Computed values

Hf₂InTe₄ in P2/m, neutral In_Hf defect (site 2 of 2), 28-atom supercell, referenced to the pure elements by BLYP (remark: doubtful: it includes the strain energy of another functional's geometry) => defect formation energy 1.61 eV
Ag₄Zn₅Al(110) slab in P4/mmm, 7.9 Å slab by DFT (r2SCAN) => surface energy per unit area 1.06 J/m²